ωB97M-V//r2SCAN+rVV10 run on a-HfO2 slab with 6.7 surface OH per nm², H2O adsorbed on a full inhibitor layer of 1,2,4-triazole (bound by triazole + OH* → C2H2N3* + H2O; 4.2 per nm²), cell footprint 1.19 nm² (remark: r2SCAN+rVV10 missed its lab check on layers' densities and losses; one patch of a glass that a learned potential made) finished: molecular adsorption energy (negative if bound) = -1.00 eV